Calculated properties

When Al2B2P3N (Pm) is calculated with SCAN (remark: doubtful: it includes the strain energy of another functional's geometry), the enthalpy of mixing ΔH_mix from the Pmc21 end members AlBN2 and AlBP2 is 164.9 meV atom⁻¹.